DFT results

Crystal, Space group, Case, Theory, Remark, Electron affinity [eV], experiment
Ag3TeSe4, Pmn21, "(110) surface, 11.0 Å film", HSE06, -, 5.17, -
SnGe4Te5 (010), No. 8, 6.3 Å film, rev-vdW-DF2, -, 4.29, -
Zn3S2Se (110), No. 36, 3.8 Å film, PBEsol, -, 3.14, -
Li2MnTeO6 (100), No. 5, 7.1 Å film, HSE06, -, 5.25, -
HfSnS4 (hafnium tin sulfide), No. 26, "two-dimensional structure, 2 layers", HSE06+D3, -, 6.02, -
SC16 GaAs (001), -, 6.9 Å film, PBEsol, -, 4.01, GaAs (F-43m): electron affinity = 4.07 eV (p-type)
LiAuS2, C2/m, "(100) surface, 6.7 Å film", MS0, -, 5.01, -
CoPSe (001), No. 198, 13.8 Å film, EV93, -, 4.36, -
Sr2CuWO6, I4/m, "(100) surface, 5.4 Å film", HSE06, -, 3.91, -
K2CdSnS4 (potassium cadmium tin sulfide), No. 121, "(001) face, 13.4 Å film", PBEsol, -, 5.51, -
Al2MoO6, P42/mnm, "(001) surface, 8.6 Å film", HSE06, -, 3.25, -
LiSrP, P63/mmc, "(11-20) surface, 4.3 Å film", PBEsol, -, 2.09, -
InAl3BAs5 (11-20), No. 160, 3.9 Å film, PBEsol, -, 3.90, -
LiZrRhSn, F-43m, "(110) surface, 4.5 Å film", r²SCAN+rVV10, -, 2.91, -
YScInN3, Pmmn, "(010) surface, 11.8 Å film", HSE06, -, 2.08, -
Mg2AgInS4, Cm, "(010) surface, 8.1 Å film", r2SCAN, -, 3.98, -
In3Al2PSb4 (11-20), No. 160, 8.8 Å film, PBEsol, -, 4.02, -
delafossite CuAlO2 (11-20), No. 166, 10.0 Å film, r²SCAN+D3(BJ), -, 2.68, -
CuZrF6 (copper zirconium fluoride), No. 12, "(001) face, 12.4 Å film", SCAN+rVV10, -, 6.91, -
Ba2SeTe (010), No. 59, 6.8 Å film, r2SCAN, -, 2.11, -
TiCl3 (titanium chloride), No. 15, "two-dimensional structure, 2 layers", r²SCAN+D3(BJ), -, 5.16, -
HfSeTe, Cm, "sheet, 1 layer", HISS, doubtful: this k-mesh is coarse for a metal, 4.73, -
K2PtSb2 (potassium platinum antimonide), No. 63, "(100) face, 13.8 Å film", r2SCAN, -, 2.30, -
Zn2SnO4 (zinc tin oxide), No. 65, "(110) face, 9.6 Å film", LDA, -, 5.46, Zn2SnO4 (Fd-3m): electron affinity = 4.33 eV
MgSnBi2, I-42d, "(110) surface, 7.1 Å film", HSEsol, -, 4.31, -
CsBr3 (cesium bromide), No. 62, "(010) face, 13.1 Å film", LDA, -, 4.05, -
SrZnO2 (strontium zinc oxide), No. 62, "(100) face, 8.7 Å film", r2SCAN, "doubtful: the cells may differ in a second way, such as a distortion that only some of them made, so their differences needn't come from the stated change", 3.52, -
W3Mo2S10 (tungsten molybdenum sulfide), -, "neutral S vacancy (VS) (site 4 of 5) in a sheet, 30-atom cell", HSE12s, -, 4.59, -
Al3AsSb2 (10-10), No. 186, 7.3 Å film, r2SCAN, -, 3.83, -
Sr2RuH6 (strontium ruthenium hydride), No. 225, "(110) face, 8.0 Å film", TM, -, 2.14, -
In4S2Se3Te, -, sheet, PBEsol+D3, doubtful, 5.41, -
BeZnS2 (beryllium zinc sulfide), No. 8, "(11-20) face, 7.2 Å film", LDA, -, 3.42, -